3C-SiC (space group F-43m), Au on Si's site, 3C polytype, charge +2, spin 1/2, about C3v symmetry, nucleus: Si with 4 C at 1.87 to 1.88 Å, 1.88 Å from the atom with the most spin, mean of 3 alike by PBEsol on HSE06 geometries (remark: the isotropic part lacks core polarization) → ²⁹Si isotropic hyperfine coupling constant 12.1 MHz, ²⁹Si dipolar hyperfine coupling T (A∥ = a_iso + 2T) 0.14 MHz
diamond cubic silicon, Cr interstitial defect next to a substitutional Au dopant, charge +1, spin 1, about C3v symmetry, nucleus: Si with 4 Si at 2.34 to 2.41 Å and 1 Cr at 2.50 Å, 2.5 Å from the atom with the most spin, mean of 3 alike by PBEsol on HSE06 geometries (remark: may be spin-contaminated; the isotropic part lacks core polarization) → ²⁹Si isotropic hyperfine coupling constant 14.9 MHz, ²⁹Si dipolar hyperfine coupling T (A∥ = a_iso + 2T) 1.99 MHz